[r²SCAN] CoIr5Al4 (space group P4/mmm): formation energy = -0.81 eV per atom
[r²SCAN] MnCoB2 (space group P2_1/m): formation energy = -0.31 eV per atom
[r²SCAN] Pt2PdGa (space group P4/mmm): formation energy = -0.46 eV per atom
[r2SCAN+rVV10] half-Heusler LaPdBi: formation energy = -1.09 eV per atom
[r²SCAN] AgV2O6 (space group C2/c): formation energy = -1.94 eV per atom
[r²SCAN] YZnAl2 (space group Cmcm): formation energy = -0.40 eV per atom
[r²SCAN] Zr2Ta3Fe (space group P6_3/mmc): formation energy = -0.03 eV per atom
[r²SCAN] La3Ni2Zn2 (space group C2/m): formation energy = -0.32 eV per atom
[r²SCAN] La6AgAu5 (space group Immm): formation energy = -0.74 eV per atom
[r²SCAN] LaPt2Zn (space group Pmmn): formation energy = -0.97 eV per atom
[r2SCAN+U+rVV10] KVBrCl4 (space group C2/m): formation energy = -1.44 eV per atom
[r²SCAN] MnNi2Cu (space group I-4m2): formation energy = -0.10 eV per atom